Computed values

La2AgCuSi2 (P-6m2) by DFT (LDA) → DOS within ~0.2 eV of E_F 0.540 states/eV per atom
FeRh3Al2 (P4/mmm), +3% uniaxial strain along [100], other dimensions held by optPBE-vdW → DOS within ~0.2 eV of E_F 0.584 states/eV per atom, spin polarization around the Fermi energy -64.49 %, largest single-site spin moment (m_max) 3.160 μB, strain energy 9.371 meV per atom, uniaxial stress σ (positive in tension) 7.151 GPa
tetragonal Ru4Zn2GaGe (No. 123) by r2SCAN+D3(BJ)-ATM → DOS within ~0.2 eV of E_F 1.025 states/eV per atom
tetragonal SrMgZn (No. 129) by DFT (r2SCAN) → DOS within ~0.2 eV of E_F 0.647 states/eV per atom